Computed values

the gas-phase reaction GeMe3(OiPr) → GeMe3 + OiPr was studied in a collision-limit estimate on PBE0-D3(BJ) (remark: not checked against measurements), where its upper bound on log10(k∞/s⁻¹) at 200 °C equals -22.2, its upper bound on log10(k∞/s⁻¹) at 300 °C equals -14.9 and its upper bound on log10(k∞/s⁻¹) at 400 °C equals -9.8.
Within a collision-limit estimate on ωB97M-V//PBE0-D3(BJ), the gas-phase reaction ZrCl → Zr + Cl (remark: not checked against measurements; spin-orbit coupling is treated only roughly; a ground state's spin is unsure) is found to have an upper bound on log10(k∞/s⁻¹) at 200 °C of -35.5, an upper bound on log10(k∞/s⁻¹) at 300 °C of -26.7 and an upper bound on log10(k∞/s⁻¹) at 400 °C of -20.6.
the gas-phase reaction GaMeF2 → GaF2 + Me was studied in a collision-limit estimate on ωB97M(2)//PBE0-D3(BJ) (remark: not checked against measurements), where its upper bound on log10(k∞/s⁻¹) at 200 °C equals -18.4, its upper bound on log10(k∞/s⁻¹) at 300 °C equals -12.1 and its upper bound on log10(k∞/s⁻¹) at 400 °C equals -7.6.
the gas-phase reaction VCl3(SMe) → VCl3 + SMe was studied in a collision-limit estimate on ωB97M(2)//PBE0-D3(BJ) (remark: not checked against measurements), where its upper bound on log10(k∞/s⁻¹) at 200 °C equals -9.2, its upper bound on log10(k∞/s⁻¹) at 300 °C equals -4.4 and its upper bound on log10(k∞/s⁻¹) at 400 °C equals -1.0.
Within a collision-limit estimate on PBE0-D3(BJ), the gas-phase reaction BCl2(hmds) → BCl2 + hmds (hmds: bis(trimethylsilyl)amido) (remark: not checked against measurements) is found to have an upper bound on log10(k∞/s⁻¹) at 200 °C of -37.5, an upper bound on log10(k∞/s⁻¹) at 300 °C of -27.3 and an upper bound on log10(k∞/s⁻¹) at 400 °C of -20.1.
Within a collision-limit estimate on ωB97M(2)//PBE0-D3(BJ), the gas-phase reaction GaCl2(SMe) → GaCl2 + SMe (remark: not checked against measurements) is found to have an upper bound on log10(k∞/s⁻¹) at 200 °C of -17.1, an upper bound on log10(k∞/s⁻¹) at 300 °C of -10.8 and an upper bound on log10(k∞/s⁻¹) at 400 °C of -6.5.
the gas-phase reaction Cu(hfac)(C2H4) → Cu(hfac) + C2H4 (hfac: hexafluoroacetylacetonato) was studied in a collision-limit estimate on PBE0-D3(BJ) (remark: not checked against measurements), where its upper bound on log10(k∞/s⁻¹) at 200 °C equals 0.0, its upper bound on log10(k∞/s⁻¹) at 300 °C equals 3.2 and its upper bound on log10(k∞/s⁻¹) at 400 °C equals 5.4.
the gas-phase reaction [NbH5]2 → 2 NbH5 was studied in a collision-limit estimate on ωB97M-V//PBE0-D3(BJ) (remark: not checked against measurements; unsure, as CCSD(T) disagrees), where its upper bound on log10(k∞/s⁻¹) at 200 °C equals -10.5, its upper bound on log10(k∞/s⁻¹) at 300 °C equals -5.4 and its upper bound on log10(k∞/s⁻¹) at 400 °C equals -1.8.
the gas-phase reaction TiCl3(NEtMe) → TiCl2(NEtMe) + Cl was studied in a collision-limit estimate on r2SCAN-D4//PBE0-D3(BJ) (remark: not checked against measurements), where its upper bound on log10(k∞/s⁻¹) at 200 °C equals -30.0, its upper bound on log10(k∞/s⁻¹) at 300 °C equals -21.8 and its upper bound on log10(k∞/s⁻¹) at 400 °C equals -16.0.
Within a collision-limit estimate on PBE0-D3(BJ), the gas-phase reaction ZnHPh → ZnH + Ph (remark: not checked against measurements) is found to have an upper bound on log10(k∞/s⁻¹) at 200 °C of -18.5, an upper bound on log10(k∞/s⁻¹) at 300 °C of -12.2 and an upper bound on log10(k∞/s⁻¹) at 400 °C of -7.8.
the gas-phase reaction Si(NMe2)3(iPr-amd) → Si(NMe2)3 + iPr-amd (iPr-amd: N,N'-diisopropylacetamidinato) was studied in a collision-limit estimate on r2SCAN-D4//PBE0-D3(BJ) (remark: not checked against measurements), where its upper bound on log10(k∞/s⁻¹) at 200 °C equals -17.3, its upper bound on log10(k∞/s⁻¹) at 300 °C equals -10.4 and its upper bound on log10(k∞/s⁻¹) at 400 °C equals -5.6.
the gas-phase reaction AlEt3(thf) → AlEt3 + THF (thf: tetrahydrofuran) was studied in a collision-limit estimate on ωB97M(2)//PBE0-D3(BJ) (remark: not checked against measurements), where its upper bound on log10(k∞/s⁻¹) at 200 °C equals 8.3, its upper bound on log10(k∞/s⁻¹) at 300 °C equals 10.1 and its upper bound on log10(k∞/s⁻¹) at 400 °C equals 11.4.
Within a collision-limit estimate on PBE0-D3(BJ), the gas-phase reaction HfCl(OiPr)3 → Hf(OiPr)3 + Cl (remark: not checked against measurements) is found to have an upper bound on log10(k∞/s⁻¹) at 200 °C of -39.5, an upper bound on log10(k∞/s⁻¹) at 300 °C of -29.5 and an upper bound on log10(k∞/s⁻¹) at 400 °C of -22.4.
Within a collision-limit estimate on r2SCAN-D4//PBE0-D3(BJ), the gas-phase reaction Zn(SiMe3)2 → Zn(SiMe3) + SiMe3 (remark: not checked against measurements) is found to have an upper bound on log10(k∞/s⁻¹) at 200 °C of -7.6, an upper bound on log10(k∞/s⁻¹) at 300 °C of -2.9 and an upper bound on log10(k∞/s⁻¹) at 400 °C of 0.3.
Within a collision-limit estimate on ωB97M-V//PBE0-D3(BJ), the gas-phase reaction In(allyl)Me2 → InMe2 + allyl (remark: not checked against measurements) is found to have an upper bound on log10(k∞/s⁻¹) at 200 °C of -4.3, an upper bound on log10(k∞/s⁻¹) at 300 °C of -0.3 and an upper bound on log10(k∞/s⁻¹) at 400 °C of 2.5.
Within a collision-limit estimate on r2SCAN-D4//PBE0-D3(BJ), the gas-phase reaction Zn(allyl)Cl → ZnCl + allyl (remark: not checked against measurements) is found to have an upper bound on log10(k∞/s⁻¹) at 200 °C of -6.3, an upper bound on log10(k∞/s⁻¹) at 300 °C of -2.1 and an upper bound on log10(k∞/s⁻¹) at 400 °C of 0.8.
Within a collision-limit estimate on ωB97M-V//PBE0-D3(BJ), the gas-phase reaction Fe(CO)4(NCMe) → Fe(CO)3(NCMe) + CO (NCMe: acetonitrile) (remark: not checked against measurements; unsure, as CCSD(T) disagrees; a ground state's spin is unsure) is found to have an upper bound on log10(k∞/s⁻¹) at 200 °C of 9.4, an upper bound on log10(k∞/s⁻¹) at 300 °C of 11.2 and an upper bound on log10(k∞/s⁻¹) at 400 °C of 12.5.
the gas-phase reaction ZnCl(OMe) → Zn(OMe) + Cl was studied in a collision-limit estimate on CCSD(T)//PBE0-D3(BJ) (remark: not checked against measurements), where its upper bound on log10(k∞/s⁻¹) at 200 °C equals -31.5, its upper bound on log10(k∞/s⁻¹) at 300 °C equals -23.1 and its upper bound on log10(k∞/s⁻¹) at 400 °C equals -17.1.
the gas-phase reaction Ta(OH)3 → Ta(OH)2 + OH was studied in a collision-limit estimate on ωB97M-V//PBE0-D3(BJ) (remark: not checked against measurements; spin-contaminated; a ground state's spin is unsure), where its upper bound on log10(k∞/s⁻¹) at 200 °C equals -39.2, its upper bound on log10(k∞/s⁻¹) at 300 °C equals -29.5 and its upper bound on log10(k∞/s⁻¹) at 400 °C equals -22.7.
Within a collision-limit estimate on ωB97M-V//PBE0-D3(BJ), the gas-phase reaction Sc(MeCp)3 → Sc(MeCp)2 + MeCp (remark: not checked against measurements) is found to have an upper bound on log10(k∞/s⁻¹) at 200 °C of -10.9, an upper bound on log10(k∞/s⁻¹) at 300 °C of -5.3 and an upper bound on log10(k∞/s⁻¹) at 400 °C of -1.4.
the gas-phase reaction Mg(NEt2)2 → Mg(NEt2) + NEt2 was studied in a collision-limit estimate on ωB97M(2)//PBE0-D3(BJ) (remark: not checked against measurements), where its upper bound on log10(k∞/s⁻¹) at 200 °C equals -13.0, its upper bound on log10(k∞/s⁻¹) at 300 °C equals -7.3 and its upper bound on log10(k∞/s⁻¹) at 400 °C equals -3.3.
Within a collision-limit estimate on ωB97M-V//PBE0-D3(BJ), the gas-phase reaction Sc(allyl)3 → Sc(allyl)2 + allyl (remark: not checked against measurements) is found to have an upper bound on log10(k∞/s⁻¹) at 200 °C of -12.8, an upper bound on log10(k∞/s⁻¹) at 300 °C of -7.3 and an upper bound on log10(k∞/s⁻¹) at 400 °C of -3.3.
the gas-phase reaction La(OtBu)3 → La(OtBu)2 + OtBu was studied in a collision-limit estimate on ωB97M(2)//PBE0-D3(BJ) (remark: not checked against measurements), where its upper bound on log10(k∞/s⁻¹) at 200 °C equals -30.1, its upper bound on log10(k∞/s⁻¹) at 300 °C equals -21.3 and its upper bound on log10(k∞/s⁻¹) at 400 °C equals -15.1.
the gas-phase reaction AlMe2(acac) → AlMe(acac) + Me (acac: acetylacetonato) was studied in a collision-limit estimate on r2SCAN-D4//PBE0-D3(BJ) (remark: not checked against measurements), where its upper bound on log10(k∞/s⁻¹) at 200 °C equals -19.1, its upper bound on log10(k∞/s⁻¹) at 300 °C equals -12.6 and its upper bound on log10(k∞/s⁻¹) at 400 °C equals -8.0.
Within a collision-limit estimate on ωB97M(2)//PBE0-D3(BJ), the gas-phase reaction Nb(NtBu)Me3 → Nb(NtBu)Me2 + Me (remark: not checked against measurements) is found to have an upper bound on log10(k∞/s⁻¹) at 200 °C of -15.4, an upper bound on log10(k∞/s⁻¹) at 300 °C of -9.5 and an upper bound on log10(k∞/s⁻¹) at 400 °C of -5.3.
Within a collision-limit estimate on CCSD(T)//PBE0-D3(BJ), the gas-phase reaction SbCl2(OSiMe3) → SbCl2 + OSiMe3 (remark: not checked against measurements) is found to have an upper bound on log10(k∞/s⁻¹) at 200 °C of -22.7, an upper bound on log10(k∞/s⁻¹) at 300 °C of -15.3 and an upper bound on log10(k∞/s⁻¹) at 400 °C of -10.1.
Within a collision-limit estimate on ωB97M(2)//PBE0-D3(BJ), the gas-phase reaction RhBr → Rh + Br (remark: not checked against measurements; spin-orbit coupling is treated only roughly; a ground state's spin is unsure) is found to have an upper bound on log10(k∞/s⁻¹) at 200 °C of -21.8, an upper bound on log10(k∞/s⁻¹) at 300 °C of -15.5 and an upper bound on log10(k∞/s⁻¹) at 400 °C of -11.0.
the gas-phase reaction B(NMe2)(OiPr)2 → B(NMe2)(OiPr) + OiPr was studied in a collision-limit estimate on r2SCAN-D4//PBE0-D3(BJ) (remark: not checked against measurements), where its upper bound on log10(k∞/s⁻¹) at 200 °C equals -34.0, its upper bound on log10(k∞/s⁻¹) at 300 °C equals -24.4 and its upper bound on log10(k∞/s⁻¹) at 400 °C equals -17.6.
the gas-phase reaction AgBr → Ag + Br was studied in a collision-limit estimate on CCSD(T)//PBE0-D3(BJ) (remark: not checked against measurements), where its upper bound on log10(k∞/s⁻¹) at 200 °C equals -15.3, its upper bound on log10(k∞/s⁻¹) at 300 °C equals -10.1 and its upper bound on log10(k∞/s⁻¹) at 400 °C equals -6.5.
the gas-phase reaction LaMeCl2 → LaCl2 + Me was studied in a collision-limit estimate on r2SCAN-D4//PBE0-D3(BJ) (remark: not checked against measurements), where its upper bound on log10(k∞/s⁻¹) at 200 °C equals -11.5, its upper bound on log10(k∞/s⁻¹) at 300 °C equals -6.6 and its upper bound on log10(k∞/s⁻¹) at 400 °C equals -3.1.
Within a collision-limit estimate on ωB97M-V//PBE0-D3(BJ), the gas-phase reaction AgCl(C2H4) → AgCl + C2H4 (remark: not checked against measurements) is found to have an upper bound on log10(k∞/s⁻¹) at 200 °C of 5.9, an upper bound on log10(k∞/s⁻¹) at 300 °C of 7.9 and an upper bound on log10(k∞/s⁻¹) at 400 °C of 9.2.
Within a collision-limit estimate on ωB97M(2)//PBE0-D3(BJ), the gas-phase reaction Ge(NMe2)2 → Ge(NMe2) + NMe2 (remark: not checked against measurements) is found to have an upper bound on log10(k∞/s⁻¹) at 200 °C of -12.6, an upper bound on log10(k∞/s⁻¹) at 300 °C of -7.0 and an upper bound on log10(k∞/s⁻¹) at 400 °C of -3.1.